Crystal & Symmetry & Case & Method & Remark & Result & experiment \\
\hline
PbSnS2 & P-3m1 & (10-10) surface, 4.7 Å film & r²SCAN & - & average nearest-neighbor distance 2.617 Å; geometric slab thickness excluding atomic radii 3.503 Å; minimum atomic pair distance r$_{min}$ 2.559 Å & - \\
In$_{2}$AlPAs$_{2}$(100) slab & I$\bar{4}$m2 & 4.2 Å thin film & HSE & - & surface energy γ 0.53 J/m2 & - \\
Sr$_{2}$Pt$_{3}$InGe$_{4}$ & P$\bar{4}$m2 & neutral Pt-site vacancy (5-fold site), 30-atom simulation cell & HSE12 & - & average DOS within approximately ±0.4 eV of the Fermi level 0.320 states/eV per atom & - \\
CoPdNi$_{5}$ & R3m & - & PET-OMat-S (machine-learned potential) & without LO-TO splitting & highest Γ-point phonon frequency 285 cm-1 & - \\
cubic In$_{2}$Ge$_{2}$O$_{7}$ & - & - & HISS & - & theoretical largest energy gap near the Fermi level 4.434 eV; theoretical HOMO-LUMO gap 4.434 eV & In2Ge2O7 (C2/m): band gap 4.43 eV \\
Ga$_{5}$NPAs$_{3}$ & Imm2 & - & MACE-MPA-0+D3(BJ) (machine-learned potential) & - & Debye temperature Θ$_{D}$ from the average sound velocity 310.3 K & - \\
ScMnRh$_{2}$(110) slab & Fm$\bar{3}$m & 4.4 Å thin film & PBEsol+SOC & - & surface energy γ 1.81 J/m2 & - \\
Hf$_{2}$Pd & Fd$\bar{3}$m & neutral Hf-site vacancy (6-fold site), 24-atom simulation cell & WC & - & average DOS within approximately ±0.4 eV of the Fermi level 1.169 states/eV per atom & - \\
Sc$_{8}$As$_{3}$Se$_{4}$ & C2/m & - & r²SCAN & - & unit-cell edge length a 10.82 Å; b-axis length 10.83 Å; c lattice constant 7.646 Å & - \\
WTi$_{3}$Mo$_{2}$C$_{6}$ & C2/m & - & vdW-DF2 & doubtful: it includes the strain energy of another functional's geometry & formation energy from the elements -0.43 eV per atom & - \\
InAl$_{2}$BN$_{4}$ & P$\bar{4}$2m & neutral Al-site vacancy, 64-atom supercell, referenced to the pure elements & GGA-PBEsol & - & E$_{f}$ 7.26 eV & - \\
Au3Ag2In4 & P3m1 & neutral Ag-on-Au antisite (next to 1 Ag and 7 In), 36-atom cell & HSEsol & - & average DOS within approximately ±0.4 eV of the Fermi level 0.304 states/eV per atom & - \\
Ti$_{3}$TaRu$_{2}$ & P4/mmm & - & SevenNet-l3i5 (machine-learned potential) & - & compression modulus 202 GPa & - \\
Ba$_{4}$SiCl$_{4}$(110) slab & C2/m & 13.2 Å thin film & r²SCAN+D3(BJ)-ATM & - & E$_{vac}$ − E$_{VBM}$ 2.73 eV & - \\
Ca$_{2}$RuRhO$_{6}$(110) slab & C2/m & 5.9 Å thin film & HSE & - & magnetic moment 0.30 μB per atom & - \\
Ca$_{2}$Ni$_{4}$AlSi$_{3}$ & P$\bar{4}$m2 & neutral H interstitial defect, 30-atom simulation cell & GGA-PBEsol & - & average DOS within approximately ±0.4 eV of the Fermi level 0.577 states/eV per atom & - \\
β-MgMoO$_{4}$ & - & - & rSCAN & - & optical transition energy (median) 7.796 eV & - \\
Fe$_{5}$Co$_{2}$Ni & I4/mmm & neutral Ni-site vacancy, 32-atom simulation cell & GGA-PBEsol & - & average DOS within approximately ±0.4 eV of the Fermi level 0.812 states/eV per atom; spin polarization ratio near the Fermi energy -45.88 %; net μ$_{spin}$ per cell 68.45 μB; largest atomic spin magnetic moment 2.759 μB & - \\
4H-ZnS & P6$_{3}$mc & Cr substitutional on Zn (site 1 of 2), sublattice concentration 1/16 & GGA-PBEsol & - & net μ$_{spin}$ per cell 4 μB; largest atomic spin magnetic moment 3.270 μB & - \\
Ba$_{3}$Mg$_{2}$Zn & P4/mmm & - & HSE & - & average DOS within approximately ±0.2 eV of the Fermi level 0.711 states/eV per atom & - \\
HfO$_{2}$(010) slab & Pmn2$_{1}$ & 10.2 Å thin film & r²SCAN & - & E$_{vac}$ − E$_{VBM}$ 8.18 eV & - \\
LaRhSn$_{2}$(001) slab & Cmcm & 6.9 Å thin film & HSE & - & theoretical E$_{gap}$ 0.00 eV & - \\
PtMn & P4/mmm & W substitutional on Pt, sublattice concentration 1/16 & rVV10 & - & net μ$_{spin}$ per cell 0.000 μB & - \\
Ta11Nb & Cmmm & - & optPBE-vdW & - & theoretical E$_{gap}$ 0.00 eV & - \\